TM run on Sr4Ti3O10 (I4/mmm), under biaxial strain of -1% in the (001) plane finished: E_strain = 3.100 meV/atom, average in-plane stress (tensile positive) = -3.664 GPa